{"formula": "α-AlF₃(011̄2) at the pentacoordinated surface site", "case": "reaction Al(acnac)* + 2 F* → Al vacancy + AlF2(acnac)(g) (acnac = 4-iminopent-2-en-2-olate) at a top Al atom (originally bonded to 5 F), 1.92 nm² cell", "xc": "rev-vdW-DF2//r2SCAN+rVV10", "remark": "not checked against measurements", "etch product desorption energy [eV]": 4.68}
{"formula": "F-terminated wurtzite ZnO(101̄0) with 11.9 F/nm²", "case": "reaction Zn(NH3)* + 2 F* → Zn vacancy + ZnF2(NH3)(g) at a top Zn atom (originally bonded to 4 F and 1 O), 1.34 nm² cell", "xc": "rev-vdW-DF2//r2SCAN+rVV10", "remark": "not checked against measurements; the surface is metastable, as it has a lower form", "etch product desorption energy [eV]": 2.35}
{"formula": "(0001) surface of fluorinated α-Al₂O₃, 10.2 F atoms/nm²", "case": "reaction AlH* + 2 F* → Al vacancy + AlHF2(g) at a top Al atom (originally bonded to 3 F and 3 O), in a rebuilt form of the surface, 1.37 nm² cell", "xc": "r2SCAN+rVV10", "remark": "not checked against measurements; a state may be metastable; the starting site has a lower form; the surface has many rebuilt forms, and lower ones may exist", "etch product desorption energy [eV]": 4.47}
{"formula": "amorphous HfO2 with 6.7 F per nm²", "case": "reaction HfH* + 3 F* → Hf vacancy + HfHF3(g) at a top Hf atom (originally bonded to 5 F and 1 O), 1.19 nm² cell", "xc": "r2SCAN+rVV10", "remark": "not checked against measurements; one patch of a glass that a learned potential made; the surface is metastable, as it has a lower form", "etch product desorption energy [eV]": 4.32}
{"formula": "delta-ZnCl₂ (100)", "case": "reaction Zn(CO)2* + 2 Cl* → Zn vacancy + ZnCl2(CO)2(g) at a top Zn atom (originally bonded to 4 Cl), 1.82 nm² cell", "xc": "rev-vdW-DF2//r2SCAN+rVV10", "remark": "not checked against measurements; a state may be metastable", "etch product desorption energy [eV]": 1.70}
{"formula": "F-terminated β-Ga₂O₃(010) (11.6 F/nm²)", "case": "reaction Ga(Me2amd)3* → Ga vacancy + Ga(Me2amd)3(g) (Me2amd = N,N'-dimethylacetamidinate) at a top Ga atom (originally bonded to 3 F and 2 O), 1.37 nm² cell", "xc": "RPBE//r2SCAN+rVV10", "remark": "not checked against measurements; a state is an ion pair, not a neutral adsorbed molecule; a state may be metastable; the surface is metastable, as it has a lower form", "etch product desorption energy [eV]": 1.74}
{"formula": "fivefold site of GaF₃(011̄2)", "case": "reaction Ga(Me2amd)2* + F* → Ga vacancy + GaF(Me2amd)2(g) (Me2amd = N,N'-dimethylacetamidinate) at a top Ga atom (originally bonded to 5 F), 2.01 nm² cell", "xc": "HSE06-D3(BJ)//r2SCAN+rVV10", "remark": "not checked against measurements; a state may be metastable", "etch product desorption energy [eV]": 4.30}
{"formula": "LaCl3(10-10)", "case": "reaction La(CH3)3* → La vacancy + La(CH3)3(g) at a top La atom (originally bonded to 8 Cl), 1.96 nm² cell", "xc": "HSE06-D3(BJ)//r2SCAN+rVV10", "remark": "not checked against measurements", "etch product desorption energy [eV]": 3.95}